Simulation summary

With SCC-DFTB+LJ (tight binding), we obtain for C₄₀H₂₄S₂ (space group #2) (under an applied pressure of 3 GPa) (remark: doubtful) a hole conductivity effective mass (directional harmonic mean) of 3.079 mₑ.

Calculations on Ni₆Al₅Si (space group #65) with DFT (r2SCAN) (remark: without LO-TO splitting) yield a highest Γ-point phonon frequency of 378 cm-1.

Calculations on LiNbO3-type ZnGeO₃ (space group #161) (ε_biax = -2.4% in the (112̄0) plane) with DFT (r2SCAN) yield an ε⊥ (normal to the (112̄0) plane) of 1.748 %.

With BEEF-vdW, we obtain for Au2CuIn4 (space group R-3m) a mean density of states in a window of roughly ±0.2 eV centred on EF of 0.425 states/eV per atom.

With DFT (r2SCAN), we obtain for chalcopyrite AgGaS2 (space group I-42d) (+2.4% biaxial strain in the (100) plane) a hole conductivity effective mass (directional harmonic mean) of 0.522 mₑ, a 50th-percentile optical transition energy of 6.005 eV, a strain energy Es of 4.751 meV/atom and an average in-plane stress (tensile positive) of 1.512 GPa.

Calculations on Sn3Si6C (space group Imm2) (+1% biaxial strain in the (001) plane, other dimensions held) with WC (remark: doubtful: the k-mesh, or the interpolation on it, may be too coarse) yield a mean density of states in a window of roughly ±0.2 eV centred on EF of 0.132 states/eV per atom.

With DFT (PBEsol), we obtain for AgCu (space group P4/mmm) a formation energy of 0.10 eV/atom.

With DFT (PBEsol), we obtain for Sr₂MnO₃ (space group #15) (ε_biax = +2% in the (001) plane) (remark: not the ground state) an effective mass of electrons of 0.76 mₑ.

With DFT (PBEsol), we obtain for CsGdO₂ (space group #194) (ε_biax = +1.5% in the (0001) plane) a largest local spin magnetic moment μ_spin of 6.772 Bohr magnetons, a strain energy Es of 5.104 meV/atom and an average in-plane stress (tensile positive) of 3.072 GPa.

With r2SCAN+D3(BJ), we obtain for SnBiSe₃ (space group #148) (remark: doubtful: the gap is so narrow that the bands may be inverted) an effective mass of electrons of 0.10 mₑ.

Calculations on FeIr₉Cu₂ (space group #123) with PET-OMat-S (machine-learned potential) yield a VRH shear modulus G of 109.8 GPa, a polycrystalline Young's modulus (Hill) of 290.5 GPa, an elastic constant C11 of 375.7 GPa, an elastic constant C12 of 212.8 GPa, an elastic constant C13 of 223.3 GPa and an elastic constant C33 of 385.8 GPa.

With r2SCAN0, we obtain for ordered SnS₀.₅Se₁.₅ (space group #12) (C2/m-ordered, unlike-pair fraction 39%) (remark: doubtful: it includes the strain energy of another functional's geometry) an energy relative to the Cm ordering with 50% unlike pairs of -1.291 meV/atom.

With hybrid DFT (HSE06), we obtain for Cd₃Mg₃S₂Se₄ (space group #156) (-3% uniaxial deformation along [112̄0], cell otherwise fixed) an average nearest-neighbor distance of 2.523 Å, a shortest Mg nearest-neighbour distance of 2.425 Å and a maximum first-shell Mg–neighbour separation r_max of 2.558 Å.

With vdW-DF-C09, we obtain for TaCoIrNi (space group #47) a calculated band gap of 0.00 eV.

With DFT (r2SCAN), we obtain for ordered Ti₁.₅Hf₁.₅C₂ (space group #156) (constrained to the Ti₃V₃C₄ lattice) an average nearest-neighbor distance of 2.070 Å and an avg. 1NN shell distance (Hf site) of 2.189 Å.

Calculations on SiC (space group #156) (under +1.5% shear between [112̄0] and [0001]) with MVS yield a hole conductivity effective mass (directional harmonic mean) of 0.601 mₑ and a 50th-percentile optical transition energy of 8.398 eV. When unstrained SiC (6H, P63mc) is measured, the hole mass is 1 m_e.

Calculations on AuTlBr₄ (space group #12) with mTASK yield a calculated smallest direct gap of 1.515 eV.

With DFT (PBEsol), we obtain for MgZr2Pt4Zn (space group R-3m) a mean density of states in a window of roughly ±0.2 eV centred on EF of 0.530 states/eV per atom.

Calculations on VPO5 (space group P42/mbc) with PBEsol+U yield an effective mass of electrons of 2.89 mₑ.

Calculations on AsN₉ (space group #148) (constrained to the SbN₉ lattice) with rev-vdW-DF2 yield a calculated band gap of 3.04 eV.

Calculations on Cu₂MoCl₆ (space group #146) with vdW-DF2 yield a magnetization M of 0.22 Bohr magnetons per atom.

With hybrid DFT (HSE06), we obtain for LaMoN₃ (space group #11) (+2% equibiaxial strain in (001), other strain components zero) a calculated smallest direct gap of 2.327 eV.

Calculations on Ca2AlNbO6 (space group Fm-3m) with DFT (PBEsol) yield a static relative permittivity of 259.3. Experiment gives Ca2AlNbO6 (P21/c) a static permittivity of 27 (ceramic, at 7.02 GHz).

Calculations on MgPb₃Se₄ (space group #215) with DFT-LDA yield an atomic volume of 35.3 Å3/atom.

With EAM (force field), we obtain for Pt₂Cu₃Au₃ (space group #10) (P2/m-ordered, unlike-pair fraction 53%) an energy relative to the P2/m ordering with 67% unlike pairs of 20.75 meV/atom.

With SevenNet-0 (machine-learned potential), we obtain for Sc₄ZnCuGa₂ (space group #123) a lowest q = 0 optical phonon frequency ν_opt (minus sign if imaginary) of 41.50 cm-1.

With rVV10, we obtain for Nb2Pt2Se5Te3 (space group P3m1) a formation energy of -0.42 eV/atom.

With SevenNet-l3i5 (machine-learned potential), we obtain for H₄Pb₂CuO₄Br₂ (space group #99) an atomic volume of 16.6 Å3/atom.

With rev-vdW-DF2, we obtain for ZrTiSe₂H₂Br₂ (space group #160) (ε_biax = -0.75% in the (0001) plane) a calculated smallest direct gap of 1.315 eV.

Calculations on Hf₄GaGeB₂ (space group #187) with PET-MAD-S 1.6 (machine-learned potential) (remark: without LO-TO splitting) yield a highest Γ-point phonon frequency of 574 cm-1.

Calculations on La₄RhCu₃ (space group #25) with BEEF-vdW yield a formation energy of -0.36 eV/atom.

With hybrid DFT (HSE06), we obtain for Mn2SiSe4 (space group I-42m) an effective mass of electrons of 0.76 mₑ.